vdW-DF2 run on HexSH adsorbed on TiN(111), with a full layer of O in the places of the next N, coverage 0.68 per nm², intact (remark: the slab relaxes otherwise than in r2SCAN+rVV10; an idealized termination) finished: shortest bond from adsorbate S to surface Ti = 2.56 Å